Computed values

According to PBEsol+DMFT, a neutral Ge vacancy (10-fold site) in Ti2SiGe3 [C222] (36-atom cell) has a highest long-lived on-site d-electron moment in the paramagnetic (PM) phase of 0.130 Bohr magnetons and a max. instantaneous d moment of 1.643 Bohr magnetons.